amorphous SiO2 with 4.1 OH per nm², reaction Ru(PhEt)(Et-chd) → Ru(PhEt)* + Et-chd (Ru(PhEt)(Et-chd) = (1-ethyl-1,4-cyclohexadiene)(ethylbenzene)ruthenium) at a full inhibitor layer of (dimethylamino)trimethylsilane (bound by SiMe3(NMe2) + H* → SiC3H9* + C2H7N; 2.8 per nm²), 1.45 nm² cell, gas at 10 Pa
functional: transition-state theory on rev-vdW-DF2//r2SCAN+rVV10
remark: not checked against measurements; a higher saddle may lie on the way; from a constrained structure, not a true saddle; one patch of a glass that a learned potential made; the constraint may raise the top; the slab has a lower form; the top is only rough; with estimated vibrations
log10 of the reaction probability per collision (250 °C): -42.4